| compound | system | method | remark | result |
|---|---|---|---|---|
| α-quartz SiO2(0001) with 9.7 geminal silanols per nm² | etch step (*O)SiF3 + NH3(g) → *OH + SiF3(NH2)(g) (NH3 breaking the last Si-O back bond; once the site has reacted with 1 HF), 1.44 nm² cell | r²SCAN+rVV10 | - | calculated gap of the thin slab with its surface states (before the step) 6.26 eV; calculated gap of the thin slab with its surface states (after the step, with any gaseous product gone) 6.11 eV |
| H/Si(111) | reaction SnCl4(g) + H* → SnCl3* + HCl(g) (exchange with a surface group; the two bonds swap partners) at a surface Si atom, in-plane supercell area of 1.15 nm² | HSE06-D3(BJ)//r²SCAN+rVV10 | its k-points omit Γ, so the gap may be too wide | calculated gap of the thin slab with its surface states (before the step) 1.68 eV; highest occupied level of the slab (before the step, relative to vacuum) -5.24 eV; lowest unoccupied level of the slab (before the step, relative to vacuum) -3.56 eV |
| β-Si3N4(0001) with 6.0 OH and 6.0 NH per nm² | etch step (*N)2(*NH)SiF + HF(g) → (*N)2SiF2···*NH2 (HF adding across the Si-N back bond (to *NH), with a neighbouring group of the surface as the proton's relay), 1.50 nm² cell | HSE06-D3(BJ)//r²SCAN+rVV10 | one edge is a state of the slab's back; the surface is metastable, as it has a lower form | calculated gap of the thin slab with its surface states (before the step) 5.01 eV; highest occupied level of the slab (before the step, relative to vacuum) -7.21 eV; lowest unoccupied level of the slab (before the step, relative to vacuum) -2.20 eV; calculated gap of the thin slab with its surface states (with the products adsorbed) 5.02 eV |